Calculated properties

Na4Br3F (No. 221)
functional: HSE06+BSE
electron–hole binding energy of the lowest direct excitonic state: 0.999 eV
energy of the lowest optically active exciton: 4.747 eV
RI at 589 nm (incl. excitons): 1.786